First-principles data

crystal	space group	case	method	theoretical largest energy gap near the Fermi level [eV]	theoretical highest occupied to lowest unoccupied eigenvalue gap [eV]
Cs2CdS2	Ibam	neutral S interstitial, 50-atom cell	DD-r²SCANH	4.300	4.300
Cu$_2$HgBr$_3$I	Cm	neutral $\mathrm{Br_{I}}$, calculated in a cell of 35 atoms	HSEsol	1.506	1.506